Calculated properties

With HSE12s, we obtain for the (010) facet of MgCd2S3 [Cmc21, no. 36] (7.1 Å slab) (remark: doubtful: it includes the strain energy of another functional's geometry) a surface formation energy of 0.44 J m⁻². With DFT-PBEsol, we obtain for the (100) facet of Zr6PdIn [I4/mmm, no. 139] (11.0 Å slab) a surface formation energy of 1.69 J m⁻². With MEAM (force field), we obtain for the (001) facet of Ti3V [Cmcm, no. 63] (8.5 Å slab) a surface formation energy of 2.43 J m⁻². Calculations on the (010) surface of AgCuAl [P21/m] (4.4 Å film) with EAM (force field) yield a surface formation energy of 1.13 J m⁻². With DFT-PBEsol, we obtain for the (010) facet of lead sulfide (PbS) [P21/m, no. 11] (6.0 Å slab) a surface formation energy of 0.42 J m⁻². With DFT-r2SCAN, we obtain for the (100) facet of HoCo2Si2 [I4/mmm, no. 139] (3.8 Å slab) (remark: doubtful) a surface formation energy of 2.17 J m⁻². Calculations on the (110) surface of Ba3MgAg2 [P4/mmm] (11.4 Å film) with SevenNet-l3i5 (machine-learned potential) yield a surface formation energy of 0.24 J m⁻². With r²SCAN+SOC, we obtain for the (110) surface of Ti3GeC [Cmcm] (12.1 Å film) a surface formation energy of 2.58 J m⁻².